First-principles data

| Formula | Space group | Case | Theory | Remark | Result |
|---|---|---|---|---|---|
| baddeleyite-type HfO2 | - | substitutional Rh on the Hf site, net spin 0 μB at charge -3 and 1 μB at charge -4, in a metastable form at charge -3 | r2SCAN | a lower electronic state was found; one charge is never the lowest (negative U); such values missed their lab check | lattice relaxation energy in charge state -3, starting from the relaxed structure of charge state -4 1.29 eV; Huang-Rhys parameter for charge state -3, from the relaxed geometry of charge state -4 37; effective mode energy in charge state -3, one-dimensional -3/-4 configuration coordinate 30 meV; lattice relaxation energy in charge state -4, starting from the relaxed structure of charge state -3 1.35 eV; Huang-Rhys parameter for charge state -4, from the relaxed geometry of charge state -3 47; effective mode energy in charge state -4, one-dimensional -3/-4 configuration coordinate 25 meV |
| 4H-SiC | P63mc | interstitial W, net spin 0 μB at charge +4 and 1 μB at charge +3 | r2SCAN | an unsure charge correction; one charge would lose its carrier to a band; such values missed their lab check | lattice relaxation energy in charge state +4, starting from the relaxed structure of charge state +3 0.44 eV; Huang-Rhys parameter for charge state +4, from the relaxed geometry of charge state +3 15; effective mode energy in charge state +4, one-dimensional +4/+3 configuration coordinate 25 meV; lattice relaxation energy in charge state +3, starting from the relaxed structure of charge state +4 0.54 eV; Huang-Rhys parameter for charge state +3, from the relaxed geometry of charge state +4 18; effective mode energy in charge state +3, one-dimensional +4/+3 configuration coordinate 26 meV |
| alpha-quartz SiO2 | - | substitutional Pt on the Si site, net spin 1 μB at charge +1 and 2 μB at charge 0 | r2SCAN | the spin is unsure; a lower electronic state was found; such values missed their lab check | lattice relaxation energy in charge state +1, starting from the relaxed structure of charge state 0 0.93 eV; Huang-Rhys parameter for charge state +1, from the relaxed geometry of charge state 0 33; effective mode energy in charge state +1, one-dimensional +1/0 configuration coordinate 19 meV; lattice relaxation energy in charge state 0, starting from the relaxed structure of charge state +1 1.22 eV; Huang-Rhys parameter for charge state 0, from the relaxed geometry of charge state +1 36; effective mode energy in charge state 0, one-dimensional +1/0 configuration coordinate 26 meV |
| β-Si3N4 | - | substitutional Ta on the Si site, net spin 1 μB at charge -2 and 0 μB at charge -3 | DD-r2SCAN | such values missed their lab check | lattice relaxation energy in charge state -2, starting from the relaxed structure of charge state -3 1.73 eV; lattice relaxation energy in charge state -3, starting from the relaxed structure of charge state -2 1.44 eV |
| β-Ga2O3 | - | substitutional N on the O site, on the O site with 3 Ga neighbours at a mean 1.91 Å, net spin 0 μB at charge +3 and 1 μB at charge +2, in a metastable form at charge +3 | r2SCAN | one charge is never the lowest (negative U); a lower electronic state was found; one charge would lose its carrier to a band; from an extrapolated curve; such values missed their lab check | lattice relaxation energy in charge state +3, starting from the relaxed structure of charge state +2 0.99 eV; Huang-Rhys parameter for charge state +3, from the relaxed geometry of charge state +2 26 |
| alpha-Al2O3 | - | interstitial Au atom, net spin 0 μB at charge +1 and 1 μB at charge 0, in a metastable form at charge 0 | DD-r2SCAN | one charge is never the lowest (negative U); it has rearranged away from the named sites; from an extrapolated curve; such values missed their lab check | lattice relaxation energy in charge state 0, starting from the relaxed structure of charge state +1 1.50 eV; Huang-Rhys parameter for charge state 0, from the relaxed geometry of charge state +1 40 |
| GaN | - | substitutional Ca on the Ga site complexed with a N-site vacancy, net spin 0 μB at charge +2 and 1 μB at charge +1 | DD-r2SCAN | such values missed their lab check | lattice relaxation energy in charge state +2, starting from the relaxed structure of charge state +1 0.84 eV; Huang-Rhys parameter for charge state +2, from the relaxed geometry of charge state +1 37; effective mode energy in charge state +2, one-dimensional +2/+1 configuration coordinate 20 meV; lattice relaxation energy in charge state +1, starting from the relaxed structure of charge state +2 0.93 eV; Huang-Rhys parameter for charge state +1, from the relaxed geometry of charge state +2 38; effective mode energy in charge state +1, one-dimensional +2/+1 configuration coordinate 22 meV |
| InGaZnO4 | P2/m, no. 10 | interstitial N atom, with its cations ordered, net spin 0 μB at charge +5 and 1 μB at charge +4 | HISS | one charge is never the lowest (negative U); an unsure charge correction; such values missed their lab check | lattice relaxation energy in charge state +5, starting from the relaxed structure of charge state +4 1.96 eV; Huang-Rhys parameter for charge state +5, from the relaxed geometry of charge state +4 57; effective mode energy in charge state +5, one-dimensional +5/+4 configuration coordinate 32 meV; lattice relaxation energy in charge state +4, starting from the relaxed structure of charge state +5 1.66 eV; Huang-Rhys parameter for charge state +4, from the relaxed geometry of charge state +5 47; effective mode energy in charge state +4, one-dimensional +5/+4 configuration coordinate 33 meV |
| Si | - | substitutional In dopant, net spin 1 μB at charge 0 and 0 μB at charge -1 | HSE06 | depends on the cell's size; such values missed their lab check | lattice relaxation energy in charge state 0, starting from the relaxed structure of charge state -1 0.03 eV; Huang-Rhys parameter for charge state 0, from the relaxed geometry of charge state -1 1.3; effective mode energy in charge state 0, one-dimensional 0/-1 configuration coordinate 22 meV; lattice relaxation energy in charge state -1, starting from the relaxed structure of charge state 0 0.05 eV; Huang-Rhys parameter for charge state -1, from the relaxed geometry of charge state 0 1.7; effective mode energy in charge state -1, one-dimensional 0/-1 configuration coordinate 28 meV |